Calculated properties

Compound & Case & Theory & Remark & Cu-C distance in the transition state (breaking bond) [Å] & Magnitude of the transition state's imaginary frequency (rigid slab) [cm-1] & Net Bader charge on the adsorbate in the transition state [e] & Zero-point correction to the forward barrier [eV] \\
\hline
reaction Cu(hfac)(cod)* → Cu(hfac)* + cod* on Al/Cu-terminated θ-CuAl2(101) & cod: 1,5-cyclooctadiene, hfac: hexafluoroacetylacetonate & rev-vdW-DF2 & it probably has a faster way to split & 2.64 & 40 & -1.69 & -0.03 \\
the reaction Cu(CF2C(O)CHC(CF3)O)(hfac)* → Cu(hfac)* + CF2C(O)CHC(CF3)O* on Al/Cu-terminated η2-CuAl(001) (axes b < c < a) & hfac: hexafluoroacetylacetonate & rev-vdW-DF2 & the barrier may be too low, as DFT didn't follow the whole path & 2.85 & 31 & -3.38 & 0.00 \\